Computed values

(101) face of low-cristobalite SiO₂ carrying 4.9 F atoms per nm², recoil ejection of Si from the surface, primary knock-on atom Si, 2.44 Å deeper than the outermost atom, 4 Si–O bonds to the slab, directed along the normal toward vacuum, 1.63 nm² cell, 0 K by r2SCAN meta-GGA (remark: not checked against measurements) → frozen-atom removal energy (to take neutral Si far away with every atom frozen) 21.60 eV
Nb2N (space group P-31m), Cl trapped at a vacancy of N, the lowest of the inequivalent N sites, Cl next to 6 Nb, including the vacancy's formation, Cl taken from Cl2 gas, removed N referred to the pure element by PBEsol on rescaled r²SCAN geometries (remark: not checked against measurements) → solution energy (without zero-point energy) 5.00 eV, solution energy (with zero-point energy from r2SCAN) 5.05 eV
AlSc₂ (space group P6₃/mmc), random substitution of scandium by aluminum, defect-to-lattice-site ratio 5.9:100, corresponding to 9% of the scandium positions by DFT (PBEsol) → typical distance from Al to the nearest Al 3.17 Å, typical distance from Al to the nearest Sc 2.79 Å, typical distance from Sc to the nearest Sc 3.08 Å
atomic Cl adsorbed on δ-Ni₂Si(100) (indexed with b < a < c, Ni termination) pre-dosed to 11.5 H per nm², A = 1.05 nm² by rev-vdW-DF2 (remark: the layer rearranges into a higher form than its reference, and a lower one may exist) → net Bader charge on the adsorbate -0.47 e, work function change on adsorption 0.11 eV, highest harmonic wavenumber of the adsorbate 211 cm-1
4H-carborundum (space group P6₃mc), oxygen interstitial defect neighboring a magnesium-for-silicon substitution, 4H polytype, charge 0, on the C site with 4 Si at 1.88 to 1.90 Å and the Si site with 4 C at 1.88 to 1.89 Å, atom: O with 1 C at 1.32 Å, 1 Si at 1.67 Å and 1 Mg at 1.97 Å, part of the defect by r²SCAN ΔSCF (remark: such values missed their lab check) → initial-state part of the O 1s shift (relative to O on C's site at charge +2) -1.65 eV
amorphous HfO₂ bearing 6.7 fluorine atoms per square nanometer, surface O atom (bonded to O and 3 Hf; 3.6 Å below the adsorbate-free surface's top heavy atom; one of 2 alike) beside reacted XeF2 (split into Xe (with no bond to the surface) and 2 × F (on Hf)), θ = 0.84 nm⁻² by r²SCAN ΔSCF on r²SCAN+rVV10 geometries (remark: its lab check passed, but had no case like this; one small patch, and a learned potential made the glass; the surface is metastable, as it has a lower form; other products may be lower; less sure, as electrons probably drifted into a level that the hole pulls down) → core-level O 1s binding energy (from the vacuum level of the adsorbate-free surface, calibrated to one measured line) 538.54 eV, core-level O 1s binding-energy shift (relative to the substrate's own line) 2.91 eV, final-state (screening) part of the O 1s shift (relative to the substrate's own line) 0.24 eV
Zr-O scission by HOAc (aqueous, ZrO₂ modeled as the cluster Zr(OH)₃-OZr(OH)₃), 3 additional explicit waters, etchant concentration 1 mol/L, via initial coordination of the entering group to the metal by LC-ωPBE-D3(BJ)/SMD//B3LYP-D4 (remark: this method missed its lab check; includes the metal's uptake of water; the metal may hold too few waters; forms with a further bridge, which can be much lower, were left out) → Gibbs energy of the reactant complex relative to the separated reactants (25 °C) -63.4 kJ/mol, Gibbs energy of the first transition state relative to the separated reactants (Zr-O forms and H transfer, 25 °C) -57.3 kJ/mol, Gibbs energy of the first intermediate relative to the separated reactants (with the bond whole and a new group other than water on the metal, 25 °C) -114.7 kJ/mol, Gibbs energy of the second intermediate relative to the separated reactants (with the bond whole and a new group other than water on the metal, 25 °C) -77.6 kJ/mol, Gibbs energy of the third transition state relative to the separated reactants (Zr-O breaks, 25 °C) -66.2 kJ/mol, Gibbs energy of the product complex relative to the separated reactants (25 °C) -74.4 kJ/mol
c-diindium trioxide, fluorine interstitial defect, μ_tot(q = +1) = 2 μB, μ_tot(q = 0) = 1 μB by HISS (remark: the same atoms are lower as another defect) → mass-weighted displacement ΔQ between the charge states (+1/0) 3.38 amu^½ Å, largest displacement of an atom between the charge states (+1/0) 0.20 Å
amorphous In-Ga oxide (In:Ga = 1:5), Ga atom (bonded to 4 O; 2.79 Å from the defect) at interstitial H (charge +1; as a hydroxyl; nearest metals Ga at 2.2 Å, Ga at 2.5 Å, In at 2.6 Å, Ga at 2.8 Å and Ga at 3.0 Å) by r2SCAN meta-GGA (remark: not checked against measurements; a learned potential made the glass; without the cell's charged background, about 0.2 eV higher per unit of positive charge; with the core hole its sign may differ) → initial-state Ga 1s binding-energy shift (relative to its element's mean in the defect-free film) 0.31 eV, initial-state Ga 1s binding-energy shift (relative to the same atom without the defect) 0.12 eV
alpha-quartz GeO2 (space group P3121), Pd on Ge's site by r2SCAN meta-GGA (remark: the spin is unsure) → unpaired electrons (charge -4) 0.0, local moment on the Pd atom (charge +4, in its PAW sphere) 0.10 μB, local moment on the Pd atom (charge +3, in its PAW sphere) 0.54 μB, local moment on the Pd atom (charge +1, in its PAW sphere) 0.41 μB, local moment on the Pd atom (charge 0, in its PAW sphere) 0.90 μB, local moment on the Pd atom (charge -1, in its PAW sphere) 0.59 μB
a-InGaZnO (In:Ga:Zn = 1:3:2), O atom (of a hydroxyl; neighbours Ga at 1.95 Å (which has 4 O), Zn at 2.00 Å (5 O), Zn at 2.22 Å (4 O); H at 1.003 Å; 1.0 Å from the defect) at interstitial H (charge +1; as a hydroxyl; nearest metals Ga at 2.3 Å, Zn at 2.4 Å, Zn at 2.5 Å, Zn at 2.7 Å and Ga at 2.9 Å) by HSE06 ΔSCF on r²SCAN geometries (remark: a learned potential made the glass; includes a lasting rearrangement of the glass; without the cell's charged background, about 0.2 eV higher per unit of positive charge) → core-level O 1s binding-energy shift (relative to its element's mean in the defect-free film) 1.72 eV
gaseous SiCl2(OSiMe3), name: dichloro(trimethylsiloxo)silicon by binary-encounter-Bethe (BEB) theory on G0W0 levels//ωB97X-D3(BJ) (remark: not checked against measurements) → total electron-impact ionization cross section at 10 eV 0.103 Å², total electron-impact ionization cross section at 12 eV 0.521 Å², total electron-impact ionization cross section at 15 eV 2.86 Å², total electron-impact ionization cross section at 20 eV 8.62 Å², total electron-impact ionization cross section at 30 eV 16.5 Å², total electron-impact ionization cross section at 50 eV 22.7 Å²
amorphous HfO₂ film on amorphous In₃GaZn₂O₈, O atom (bonded to 1 H at 0.98 Å, 1 Zn at 1.99 Å and 1 Hf at 2.12 Å; bonded to the added H; 0.1 Å into the amorphous HfO2 from the interface) at an O vacancy with added 2 H (charge +4; at the interface) in a stack by r²SCAN ΔSCF on HSE06 geometries (remark: atoms' shifts narrowly missed their lab check; one small model of the interface; includes a wider rearrangement of the stack; the passivant doesn't stay bonded at the defect) → core-level O 1s binding-energy shift (relative to the same atom without the defect) 2.26 eV
bare (110)-oriented GaAs substrate, etch step *GaF + HF(g) → *GaF-F + H (on 1 As) (HF splitting its H-F bond; once the site has reacted with 1 HF), in-plane cell area of 1.35 nm² by HSE06-D3(BJ)//r²SCAN+rVV10 (remark: its k-points omit Γ, so the gap may be too wide) → computed gap of the thin slab with its surface states (before the step) 2.07 eV, highest occupied level of the slab (before the step, relative to vacuum) -5.92 eV, lowest unoccupied level of the slab (before the step, relative to vacuum) -3.85 eV
MgO (space group Fm-3m), B on Mg's site next to Li on Mg's site, charge +1, spin 1/2, about Cs symmetry, nucleus: O with 5 Mg at 2.13 to 2.20 Å, with the most spin by r²SCAN on HSE06 geometries (remark: HSE06, which gave the structure, may spread the hole too far) → quadrupole coupling eQVzz/h of ¹⁷O -10.1 MHz, net spin on the atom (in its Voronoi cell) 0.544 electrons
ruthenium monoaluminide (space group Pm3̄m), kink in the [11̄1]-oriented step on the (110) surface, unreconstructed vicinal (6 5 2̄) surface, kink spacing 8.6 Å, terrace width 8.0 Å, kink short by 0.5 Al atoms relative to bulk and terraces, mean over Al atoms with 10 neighbours within 3.09 Å by DFT (PBEsol) → outward displacement from the bulk site (normal to the vicinal surface) -0.02 Å, mean change in its bond lengths from the bulk -0.8 %